Calculated properties

Formula & Space group & System & Method & Remark & Result \\
\hline
YbZnPb & - & slab cut parallel to the (10-10) plane, thickness ≈ 8 Å & HSE06 & - & work function Φ 4.2 eV \\
LaLu$_3$O$_4$Bi$_4$S$_8$ & I4mm, #107 & - & mBEEF & doubtful: it includes the strain energy of another functional's geometry & enthalpy of mixing ΔH$_{mix}$ from the P4/nmm end members LuOBiS$_2$ and LaOBiS$_2$ 4.822 meV/atom \\
AlB$_3$N$_2$P$_2$ & Cm, #8 & 2D sheet, 1 layer thick & rev-vdW-DF2 & doubtful & electron affinity 3.8 eV \\
Hf$_8$C$_2$N$_3$ & C2/m, #12 & - & r2SCAN+SOC & - & density of states N(E) averaged over approximately E$_F$ ± 0.4 eV 0.404 states/eV per atom \\